First-principles data

| formula | symmetry | method | remark | alloy formation enthalpy from the C2/m parent compounds Sn5HgSe6 and Pb5HgSe6 [meV/atom] |
|---|---|---|---|---|
| SnPb4HgSe6 | C2 | PET-MAD-S 1.6 (machine-learned potential) | doubtful: the cell and its end members may not have kept one structure | 1.072 |